[PET-OMAD-S (machine-learned potential)] trigonal Zn2CdMgS4 in P3m1, #156: bulk modulus = 65 GPa
[PET-OMAD-S (machine-learned potential)] monoclinic In4P3As in Cm, #8: bulk modulus = 62 GPa
[PET-OMat-S (machine-learned potential)] orthorhombic W3TiSi8 in Immm, #71: bulk modulus = 195 GPa
[MACE-MPA-0 (machine-learned potential)] rhombohedral CaSrO2 in R-3m, #166: bulk modulus = 92 GPa
[LDA] tetragonal GaRbF4 in I-4m2, #119: bulk modulus = 34 GPa
[PBE+D3] rock-salt MgO: bulk modulus = 157 GPa [experiment: bulk modulus 162 GPa (halite)]
[PBEsol] trigonal HgCdS2 in P3m1, #156: bulk modulus = 61 GPa
[PET-OMAD-S (machine-learned potential)] monoclinic Si in C2/m, #12: bulk modulus = 81 GPa [experiment: Si (Fd-3m): bulk modulus 97.6 GPa]
[PET-OMAD-S (machine-learned potential)] monoclinic Ge8Se3Te5 in Cm, #8: bulk modulus = 41 GPa
[SevenNet-l3i5+D3(BJ) (machine-learned potential)] Mg2TiHfO6 in R3: bulk modulus = 157 GPa
[LDA+U] zinc-blende ZnO: bulk modulus = 167 GPa [experiment: ZnO (P63mc): bulk modulus 144 GPa]
[PET-OMat-S (machine-learned potential)] tetragonal Al5Ga2InN8 in P-42m, #111: bulk modulus = 175 GPa
[WC] orthorhombic Na3Cl2Br in Immm, #71: bulk modulus = 23 GPa
[PET-OMat-S (machine-learned potential)] cubic FeVP in F-43m, #216: bulk modulus = 205 GPa
[MACE-MPA-0 (machine-learned potential)] monoclinic CoCd2MgO4 in Cm, #8: bulk modulus = 101 GPa
[LDA] Al3NPAs in P3m1: bulk modulus = 96 GPa